First-principles data

compound & space group & system & theory & result \\
\hline
RhNi$_3$ & I4/mmm & - & SevenNet-l3i5 (machine-learned potential) & modulus of rigidity (Hill average) 77.07 GPa; VRH Young's modulus 207.8 GPa; C$_{11}$ 280.2 GPa; C$_{12}$ 196.6 GPa; C$_{13}$ 195.0 GPa; C$_{33}$ 317.0 GPa \\
LaAu2Ge2 & I4/mmm & neutral La vacancy, 25-atom cell & HSE06 hybrid DFT & average DOS within approximately ±0.4 eV of the Fermi level 0.269 states/eV per atom \\
Ca$_2$Rh$_2$Zn(100) surface & C2/c & 14.1 Å film & DFT (PBEsol) & calculated energy gap 0.0 eV \\
CdHg4Te5 & I-4 & neutral Te interstitial, 30-atom cell, from the pure elements & DFT (PBEsol) & E$_{form}$ 1.5 eV \\